Computed values

| formula | space group | case | functional | remark | result |
|---|---|---|---|---|---|
| monoclinic Sr3In4Al2 | Cm | - | r2SCAN meta-GGA | - | Sr 4d contribution to N(EF) in states per eV per Sr atom 0.25; In 5s contribution to N(EF) in states per eV per In atom 0.051; In 5p contribution to N(EF) in states per eV per In atom 0.18; Al 3p contribution to N(EF) in states per eV per Al atom 0.20 |
| trigonal Tl3AgMo2O8 | P-3m1 | - | r²SCAN shifted to the HSE06 gap | - | ordinary-ray index of refraction at a wavelength of 589 nm 2.22; nc(589 nm) 2.25 |
| BaAcPd2P2 | P-3m1 | - | r2SCAN meta-GGA | - | nearest-neighbour bond length d(Pd–P) 2.48 Å; nearest-neighbour bond length d(Ac–P) 3.25 Å; nearest-neighbour bond length d(Ba–Pd) 3.39 Å |
| orthorhombic Ba3Ag2Au | Cmmm | - | r2SCAN meta-GGA | - | Ba 5d contribution to N(EF) in states per eV per Ba atom 1.21; Ag 4d contribution to N(EF) in states per eV per Ag atom 0.036; Au 5d contribution to N(EF) in states per eV per Au atom 0.061 |
| Ca3SnN | Pm-3m | 119Sn Mössbauer spectrum | r2SCAN meta-GGA | - | δ(Sn) relative to CaSnO3 or SnO2 1.92 mm/s; quadrupolar splitting for Sn 0.00 mm/s |
| triclinic C20H14N2O | P-1 | - | r²SCAN+rVV10 | - | number of 2p electrons per nitrogen atom in filled states 3.1; N 2p-band center vs. VBM (occupied states) -4.99 eV |
| SrCuAtO6 | P312 | - | r2SCAN meta-GGA | - | nearest-neighbour bond length d(Cu–O) 1.99 Å; nearest-neighbour bond length d(At–O) 2.00 Å; nearest-neighbour bond length d(Sr–O) 2.54 Å |
| orthorhombic C10H10N4O6 | Fdd2 | - | r²SCAN+rVV10 | - | atomic volume 9 Å^3/atom |
| orthorhombic CoNi2Pd3 | Pmmn | - | r2SCAN meta-GGA | - | density of states at the Fermi level 0.68 per eV per atom |
| monoclinic Rb7Mn12Sb12 | C2/m | - | r²SCAN+rVV10 | - | ωp 1.17 eV; rms electron group velocity at EF 5.50 ×10⁵ m/s; ρλ 206 ×10⁻¹⁶ Ω m²; ωp,min 0.05 eV; maximum plasma frequency 2.02 eV; resistivity scaling figure of merit ρλ for the best axis 68.7 ×10⁻¹⁶ Ω m² |
| triclinic C14H10O2N2Cl2 | P-1 | - | HSE06 hybrid DFT | - | theoretical minimum direct band gap 4.20 eV; theoretical band gap with SOC 3.99 eV |
| monoclinic AcZnSbO5 | C2/c | - | r²SCAN + spin-orbit coupling | - | electronic band gap at the r2SCAN+SOC level 2.93 eV |
| monoclinic Mg3Rh2Ga7 | C2/c | - | r2SCAN meta-GGA | - | ωp 3.50 eV; rms electron group velocity at EF 5.20 ×10⁵ m/s; ρλ 22.3 ×10⁻¹⁶ Ω m²; ωp,min 2.42 eV; maximum plasma frequency 4.18 eV; resistivity scaling figure of merit ρλ for the best axis 16.7 ×10⁻¹⁶ Ω m² |
| La2Bi7O14 | P1 | - | r²SCAN+rVV10 | - | stiffness matrix element C45 2.0 GPa; stiffness matrix element C46 0.7 GPa; stiffness matrix element C56 -3.5 GPa |
| tetragonal CaTiIr | P4/nmm | - | r2SCAN meta-GGA | metallic, and in good metals electrons carry most of the heat | electronic thermal conductivity LσT at 300 K (Wiedemann–Franz) 7.9 W/m·K; bulk-to-shear modulus ratio 4.54; vl 3.58 km/s; transverse speed of sound 1.48 km/s; mean sound speed 1.67 km/s; Debye temperature (ΘD) 177 K; minimum lattice thermal conductivity 0.46 W/m·K |
| Sr2IrAu3Ga4 | P-4m2 | - | r2SCAN meta-GGA | metallic, and in good metals electrons carry most of the heat | bulk-to-shear modulus ratio 3.37; vl 3.39 km/s; transverse speed of sound 1.57 km/s; mean sound speed 1.76 km/s; Debye temperature (ΘD) 192 K; minimum lattice thermal conductivity 0.48 W/m·K |
| orthorhombic SrAcPt2 | Amm2 | - | r2SCAN meta-GGA | - | zz component of the Sr electric-field-gradient tensor in its principal axis system -1.45 ×10²¹ V/m²; asymmetry parameter η of the Sr EFG tensor 0.35; unsigned quadrupole coupling constant (QCC) of Sr 10.7 MHz; highest Sr NQR frequency 1.77 MHz; zz component of the Ac electric-field-gradient tensor in its principal axis system 5.08 ×10²¹ V/m²; asymmetry parameter η of the Ac EFG tensor 0.84 |
| monoclinic Ag3BrCl3 | P2_1/m | - | r²SCAN+rVV10 | - | nearest-neighbour bond length d(Ag–Cl) 2.57 Å; nearest-neighbour bond length d(Ag–Br) 2.60 Å |
| tetragonal HfNi2B2 | I4/mmm | - | r2SCAN meta-GGA | - | minimum B–B interatomic distance 1.76 Å; nearest-neighbour bond length d(Ni–B) 2.14 Å; nearest-neighbour bond length d(Hf–B) 2.56 Å |
| orthorhombic Ba2HfF8 | Pnma | - | r2SCAN meta-GGA | - | zz component of the Hf electric-field-gradient tensor in its principal axis system 11.5 ×10²¹ V/m²; asymmetry parameter η of the Hf EFG tensor 0.73; unsigned quadrupole coupling constant (QCC) of Hf 937 MHz; highest Hf NQR frequency 189 MHz |
| orthorhombic GeS | Pmma | - | r²SCAN+rVV10 | - | Ge 4s contribution to N(EF) in states per eV per Ge atom 0.004; Ge 4p contribution to N(EF) in states per eV per Ge atom 0.004; S 3p contribution to N(EF) in states per eV per S atom 0.007 |
| half-Heusler MgPtSb | F-43m | - | r2SCAN meta-GGA | - | σ_abs/V for a small spherical nanoparticle in water at λ = 400–700 nm 26 μm²/μm³; σ_abs/V for a small spherical nanoparticle in water at λ = 700–1350 nm 7.5 μm²/μm³ |
| orthorhombic Sr2NiPdIn4 | Amm2 | - | r2SCAN meta-GGA | - | number of 3d electrons per nickel atom in filled states 9.0; band center ε_3d − EF of occupied Ni states -1.47 eV; number of 4d electrons per palladium atom in filled states 9.4; band center ε_4d − EF of occupied Pd states -3.21 eV; number of 5s electrons per indium atom in filled states 1.3; band center ε_5s − EF of occupied In states -5.61 eV |
| tetragonal Rh2CdGa | P4/mmm | - | r2SCAN meta-GGA | - | resistivity–mean free path product along the worst axis 17.2 ×10⁻¹⁶ Ω m² |
| CeBr3F | Pmma | - | HSE06 hybrid DFT | - | theoretical minimum direct band gap 1.54 eV; theoretical band gap with SOC 1.48 eV |
| trigonal Ba3CaOs2O9 | P-3m1 | - | r2SCAN meta-GGA | - | effective mass of holes in the a–b plane 2.0 m0; hole effective mass along the c axis 4.6 m0 |
| triclinic PdTi5S10 | P-1 | - | r2SCAN meta-GGA | - | formation energy per atom -1.4 eV atom⁻¹ |
| monoclinic SbTeAt | C2/m | - | r²SCAN shifted to the HSE06 gap + spin-orbit coupling | - | long-wavelength refractive index 4.30; ion-clamped dielectric constant 18.5; refractive index at a wavelength of 589 nm 4.27; zero-frequency electronic birefringence Δn(0) 1.344; birefringence Δn at 589 nm 1.074; direct-transition absorption onset at α = 1 × 10⁴ cm⁻¹ 0.54 eV |
| monoclinic Sr2VF7 | P2_1/c | - | r²SCAN+U | - | valence-band hole effective mass at an angle of 19° to a 23 m0 |
| monoclinic PbBiF7 | P2_1 | - | r2SCAN meta-GGA | - | conduction-band density-of-states effective mass 1.3 m0; electron effective density of states (Nc) at 300 K 3.7e+19 per cm³; E_CB2 − E_CB1 0.39 eV; mh 0.84 m0; hole density-of-states effective mass 1.1 m0; valence band effective density of states Nv at 300 K 3.1e+19 per cm³ |
| orthorhombic BaPd4B | Pnma | - | r2SCAN meta-GGA | - | Ba 5d contribution to N(EF) in states per eV per Ba atom 0.19; Pd 4d contribution to N(EF) in states per eV per Pd atom 0.12; B 2p contribution to N(EF) in states per eV per B atom 0.27 |
| hexagonal Ca3AgIn3Si2 | P-62m | - | r2SCAN meta-GGA | - | nearest-neighbour bond length d(In–Si) 2.78 Å; nearest-neighbour bond length d(Ag–In) 2.92 Å; nearest-neighbour bond length d(Ca–Ag) 3.09 Å |